PET-OMat-S (machine-learned potential) gives a neutral In vacancy (site 2 of 3) in In3Ga4AlAs8 (Amm2) (32-atom cell, from the pure elements) a formation energy of 2.8 eV.
HSE predicts that a neutral Sc vacancy in Sc6Sn2O (Fm-3m) (36-atom cell) has a density of states within about 0.4 eV of the Fermi energy of 0.884 states/eV per atom.
HSE predicts that a (010)-oriented surface of WRh5 intermetallic (Amm2, orthorhombic) (6.8 Å slab) has a theoretical energy band gap of 0.0 eV.
r2SCAN+SOC predicts that a (101)-oriented surface of Ti5WRu4 intermetallic (P4/mmm, tetragonal) (9.0 Å slab) (remark: doubtful: it includes the strain energy of another functional's geometry) has a surface energy per unit area of 3.0 J m⁻².
HISS+SOC predicts that a (100)-oriented surface of KHBr2 (I4/mcm, tetragonal) (10.9 Å slab) has a valence band maximum below the vacuum level of 7.6 eV.
BLYP gives Se at the P position (7-fold site) in Sc2Ru12P7 (scandium ruthenium phosphide) (P-6, hexagonal) (substitution level 1/14) a density of states within about 0.4 eV of the Fermi energy of 0.491 states/eV per atom.
r²SCAN predicts that a neutral Ba vacancy (next to 2 S, 3 Se and 1 Te) in Ba6SSe3Te2 (C2/m) (36-atom cell) (remark: doubtful: the moment doesn't fit the electron count, so bands are partly filled on this k-mesh) has a total magnetization of the cell of 1.109 Bohr magnetons and a highest spin magnetic moment among all atomic sites of 0.348 Bohr magnetons.
DD-RSH-CAM gives Bi at the Si position in ordered Sn1.5Si1.5N4 (P-6, hexagonal) (substitution level 1/6) (remark: doubtful) a theoretical largest gap near E_F of 1.012 eV, a total magnetization of the cell of 0.000 Bohr magnetons and a highest spin magnetic moment among all atomic sites of 0.000 Bohr magnetons.
r²SCAN gives S at the N position in SrTaNO2 (I4cm, tetragonal) (substitution level 1/8) a substitutional energy of 0.4 eV.
r²SCAN predicts that the (110) surface of Rb5Cl4I (C2/m) (13.4 Å film) has a nearest-neighbor distance averaged over all atoms of 3.196 Å, a slab thickness between the outermost nuclei of 12.58 Å and a shortest interatomic contact of 3.018 Å.
BEEF-vdW predicts that Sr2AgPdNi8 intermetallic (P-6m2, hexagonal) (remark: doubtful) has a total magnetic moment per atom of 0.3 Bohr magnetons per atom.
DFT-LDA predicts that Te substituting for Pb (site 1 of 2) in Pb3O4 (Pbam) (16.7% Te) has a theoretical largest gap near E_F of 0.409 eV and a theoretical energy of the lowest unoccupied state relative to the highest occupied state of 0.409 eV. Experimentally, undoped Pb3O4 (red lead, P42/mbc) has a band gap of 2.25 eV.
r2SCAN+D3(BJ) gives Br substituting for O (next to 1 Sn) in Ruddlesden-Popper Ba2SnO4 (I4/mmm) (1 in 20) (remark: doubtful: it includes the strain energy of another functional's geometry) a substitutional energy of 3.8 eV.
r²SCAN gives C at the S position (site 4 of 5) in 15R-zinc sulphide (20% C-doped) (remark: doubtful: the moment doesn't fit the electron count, so bands are partly filled on this k-mesh) a total magnetization of the cell of 1.791 Bohr magnetons and a highest spin magnetic moment among all atomic sites of 0.901 Bohr magnetons.
HSE predicts that Pt at the Ni position in Ca4NiO6 (calcium nickel oxide) (R-3c, rhombohedral) (substitution level 1/4) (remark: doubtful: it includes the strain energy of another functional's geometry) has a substitutional energy of 0.3 eV.
BEEF-vdW predicts that a neutral vacancy on the Ir sublattice in YIrGe (yttrium iridium germanide) (Pnma, orthorhombic) (cell size N_atoms = 24) has a density of states within about 0.4 eV of the Fermi energy of 0.504 states/eV per atom.
GGA-PBEsol predicts that a (100)-oriented surface of SrCo2Ga5 intermetallic (Immm, orthorhombic) (4.0 Å slab) has a density of states within about 0.2 eV of the Fermi energy of 0.527 states/eV per atom.
DFT-LDA gives a neutral vacancy on the In sublattice (next to 9 Ag and 3 In) in Ag5In4 intermetallic (P-1, triclinic) (indium-rich, 36 atoms/cell) (remark: doubtful: it includes the strain energy of another functional's geometry) a formation energy of 0.9 eV.
r²SCAN predicts that a (100)-oriented surface of ZrAuCu intermetallic (I4mm, tetragonal) (3.4 Å slab) has a surface energy per unit area of 1.8 J m⁻².
GGA-PBEsol predicts that the (101) surface of Rb2TeO2F4 (I4/m) (10.2 Å film) has a theoretical min. direct gap of 3.372 eV.
MACE-MPA-0 (machine-learned potential) predicts that a (100)-oriented surface of USbSe (P4/nmm, tetragonal) (10.2 Å slab) has a surface energy per unit area of 0.7 J m⁻².
HSE predicts that neutral Si on the Cu site in ErCuSi (erbium copper silicide) (P6_3/mmc, hexagonal) (24-atom cell, chemical potentials of the pure elements) (remark: doubtful: it includes the strain energy of another functional's geometry) has a formation energy of 1.1 eV.
rev-vdW-DF2 predicts that a neutral vacancy on the Se sublattice in spinel magnesium indium selenide (28-atom cell, chemical potentials of the pure elements) (remark: doubtful: it includes the strain energy of another functional's geometry) has a formation energy of 2.1 eV.
HSE predicts that beta-silver gallium oxide has a theoretical largest gap near E_F of 1.865 eV and a theoretical energy of the lowest unoccupied state relative to the highest occupied state of 1.865 eV. When AgGaO2 (Pna21) is measured, the band gap is 2.1 eV (β).
GGA-PBEsol predicts that Ag3In intermetallic (C2/m, monoclinic) has a density of states within about 0.4 eV of the Fermi energy of 0.300 states/eV per atom.
HSE gives PdAgF4 (palladium silver fluoride) (C2/m, monoclinic) a density of states within about 0.2 eV of the Fermi energy of 0.171 states/eV per atom.
PBEsol+DMFT predicts that Hf6MnAsP (P-6, hexagonal) has a largest persistent d-electron local moment in the paramagnet of 0.550 Bohr magnetons, a maximum instantaneous local moment of a d shell of 1.982 Bohr magnetons and a mass enhancement factor of 1.156.
GGA-PBEsol predicts that Zn3NiO4 (zinc nickel oxide) (Cmmm, orthorhombic) (remark: not the ground state; doubtful) has an electron effective mass of 0.22 m_0.
GGA-PBEsol predicts that Sc substituting for Zr (site 1 of 2) in HfZr4Co5 (P4/mmm) (1 in 16) (remark: doubtful) has a total magnetization of the cell of 12.61 Bohr magnetons and a highest spin magnetic moment among all atomic sites of 0.797 Bohr magnetons.
GGA-PBEsol predicts that a neutral vacancy on the Mg sublattice in Ca3MgO4 (calcium magnesium oxide) (Pmmm, orthorhombic) (32-atom cell, chemical potentials of the pure elements) has a formation energy of 7.3 eV.
SOGGA predicts that a (100)-oriented surface of Zn2NBr (Pna2_1, orthorhombic) (12.4 Å slab) (remark: doubtful: it includes the strain energy of another functional's geometry) has a surface energy per unit area of 0.7 J m⁻².
HSE gives ScZr4In intermetallic (Cmmm, orthorhombic) a density of states within about 0.2 eV of the Fermi energy of 0.691 states/eV per atom.